DFT results

zincblende indium(III) phosphide, Mg interstitial ($\mathrm{Mg_{i}}$), defect charge of +2 by DFT-PBEsol => radial distance R of the 4 nearest P atoms from Mg 2.55 angstrom, Mg–P bond-stretching force constant (4 nearest P neighbours) 3.0 eV/Å², radial distance R of the 6 nearest In atoms from Mg 3.11 angstrom, Mg–In bond-stretching force constant (6 nearest In neighbours) 1.7 eV/Å²
zincblende gallium(III) phosphide, substitutional Mg impurity at the Ga site ($\mathrm{Mg_{Ga}}$), defect charge of -1 by DFT-PBEsol => radial distance R of the 4 nearest P atoms from Mg 2.46 angstrom, Mg–P bond-stretching force constant (4 nearest P neighbours) 5.6 eV/Å²